Simulation summary

M05-2X gives cadmium cyanamide [R3̄m, no. 166] a theoretical energy band gap of 6.32 eV.

DFT-LDA gives As₄SOSe₄ [Cm, no. 8] a theoretical energy band gap of 0.67 eV.